Q: What does PBEsol+DMFT give for NbPtSe2Te2 (P-3m1)?
A: The largest lasting moment of a d shell in the paramagnet is 0.256 μB, the largest instantaneous moment of a d shell is 1.776 μB and the mass enhancement of the quasiparticles is 1.153.

Task: estimate the PBEsol+DMFT result for PdPt (Cmmm).
Answer: largest lasting moment of a d shell in the paramagnet 0.074 μB, largest instantaneous moment of a d shell 0.779 μB and mass enhancement of the quasiparticles 1.067

Task: estimate the PBEsol+DMFT result for BaMnAs2 (I4/mmm) (under 1.5 GPa).
Answer: largest lasting moment of a d shell in the paramagnet 4.282 μB and largest instantaneous moment of a d shell 4.369 μB

Q: What does PBEsol+DMFT give for Fe5Sn (Cmmm)?
A: The largest lasting moment of a d shell in the paramagnet is 2.320 μB and the largest instantaneous moment of a d shell is 2.616 μB.